DFT results

compound  space group  theory  G-modulus [GPa]  elastic modulus (E) [GPa]
manganese aluminum germanide  No. 43  DFT (r2SCAN)  73  170
C40 tantalum digermanide  -  DFT (PBEsol)  116  283
Ga3 Mn2  No. 83  DFT (r2SCAN)  58  143
Ni3Sn-type Ni<sub>3</sub>In  -  DFT (r2SCAN)  65  172